First-principles data

When tetragonal Ca2MgZnN in No. 123 is calculated with DFT-LDA (remark: doubtful: the cell and its end members may not have kept one structure), the energy of mixing from Ca3ZnN and Mg3ZnN in the Pm-3m structure is -8.571 meV/atom.